We ran rigid-ion Morse (force field) on TiGe<sub>3</sub>O<sub>8</sub> (#156) (remark: doubtful: the cell and its end members may not have kept one structure) and found that its energy of mixing from TiO2 and GeO2 in the P63/mmc structure is 2.673 meV/atom.